Simulation summary

Crystal  Space group  Functional  Phonon free energy Fph(50 K) [meV per atom]  Phonon free energy Fph(100 K) [meV per atom]  Phonon free energy Fph(200 K) [meV per atom]  Phonon free energy Fph(298 K) [meV per atom]  Phonon free energy Fph(600 K) [meV per atom]  Phonon free energy Fph(1000 K) [meV per atom]
Ca3B2N4  Pnnm  DFT (r2SCAN)  86  85  76  59  -25  -188
In2F3  C2/m  DFT (r2SCAN)  33  28  7  -24  -161  -403
Cu2Ga2Te3S  C2  r2SCAN+rVV10  27  22  0.0  -34  -180  -433
DyCuOSe  P4/nmm  DFT (r2SCAN)  37  32  12  -18  -152  -388
FrK4H5 (francium potassium hydride)  C2/m  r2SCAN+rVV10  61  57  39  14  -100  -306
Cs2NaYSb2 (cesium sodium yttrium antimonide)  Ibam  r2SCAN+rVV10  15  6  -28  -74  -258  -562
Ca(O2)2  P2/m  r2SCAN+rVV10  60  57  40  14  -102  -310
intermetallic PrMgPt  P-62m  DFT (r2SCAN)  23  16  -10  -47  -206  -476